Simulation summary

Formula & Symmetry & Functional & Result \\
\hline
orthorhombic HfGe$_2$SiO$_8$ & Pmmm, No. 47 & SevenNet-0 (machine-learned potential) & volume per atom 10.1 Å^3/atom \\
cubic KBH4 & F-43m & PBE & m$_e$* 0.69 m_0 \\